Simulation summary

* Cu_In-H complex near the amorphous Al2O3/bixbyite In2O3(001) interface, 3.7 Å deep in bixbyite-phase In2O3, relative to interface 1: r2SCAN (remark: one site in one model; one charge is only metastable; the same calculation in HSE06 missed its lab check) transition level above valence band of bixbyite In2O3 (0/-1) 2.62 eV